Al7P5As2 (R3m, no. 160)
functional: DFT-LDA
remark: doubtful: it includes the strain energy of another functional's geometry
E_f: -0.57 eV atom⁻¹

Li4SrP2 (Cmmm, no. 65)
functional: vdW-DF3-opt1
remark: doubtful: it includes the strain energy of another functional's geometry
E_f: -0.67 eV atom⁻¹

Co2TiTa (Pmmm, no. 47), Pmmm configuration
functional: SOGGA
remark: doubtful
cell volume per atom: 13.3 A^3/atom

NbS2H (R3m)
functional: HSE06+D3(BJ)
bulk modulus: 74 GPa

cinnabar-type HgSe (P3221, no. 154), [11-20], [1-100] shear strain component = +1.2%
functional: TASK
average electron effective mass: 0.45 m₀
experiment: unstrained HgSe (zinc blende, F-43m): electron mass 0.03 m_e

Ni4FeMn3 (P2/m, no. 10)
functional: PBEsol+DMFT
long-time d-shell moment in the paramagnet (maximum over sites): 3.485 μ_B
maximum instantaneous local moment of a d shell: 3.649 μ_B

Al2Ru (P4/mmm)
functional: WC
density of states N(E) averaged over approximately E_F ± 0.4 eV: 0.404 states/eV per atom

ordered Cd0.2Hg0.6Mg0.2Te (R3m, no. 160)
functional: DFT-LDA
cell volume per atom: 33.4 A^3/atom

VBr3 (C2/m, no. 12), FM
functional: DFT-LDA
net magnetic moment μ: 0.50 μB/atom

TiAu6Zn (P4/mmm)
functional: DFT-LDA
density of states N(E) averaged over approximately E_F ± 0.2 eV: 0.928 states/eV per atom
maximum site-projected spin moment: 0.001 μ_B

Na2CsSbSe4 (I-42m, no. 121), uniaxial strain ∥ [100]: +1.6%
functional: PBEsol+D3(BJ)
orientationally averaged effective hole mass (harmonic average): 3.200 m₀

SnMoS2Se2 (C2/m, no. 12)
functional: r²SCAN+rVV10
density of states N(E) averaged over approximately E_F ± 0.2 eV: 0.419 states/eV per atom
polycrystalline shear modulus in the Voigt-Reuss-Hill approximation: 26.19 GPa
Young's modulus (Voigt–Reuss–Hill average): 64.31 GPa
Poisson's ratio (Hill): 0.228

Ge3Si4C3 (R3m, no. 160), uniaxial strain ∥ [11-20]: +4.5%
functional: r2SCAN meta-GGA
length of lattice vector a: 3.457 angstrom
unit cell dimension c: 43.65 angstrom
ρ_calc: 3.942 g cm⁻³
average nearest-neighbour interatomic distance: 1.990 angstrom
shortest center-to-vertex distance in the Si coordination polyhedron: 1.884 angstrom
maximum first-shell Si–neighbour separation r_max: 2.395 angstrom

NiPtBa2S6 (Fm-3m, no. 225)
functional: DFT (PBEsol)
density of states N(E) averaged over approximately E_F ± 0.2 eV: 1.049 states/eV per atom

Pd6FeHf (P4/mmm, no. 123), keeping the HfTiPd6 lattice
functional: HSE06 hybrid DFT
remark: doubtful: the average over energy may be far from the value at the Fermi level itself, and can even change the other way
density of states N(E) averaged over approximately E_F ± 0.4 eV: 0.249 states/eV per atom

SnSi6CGe6 (R3m, no. 160)
functional: r2SCAN meta-GGA
cell volume per atom: 20.7 A^3/atom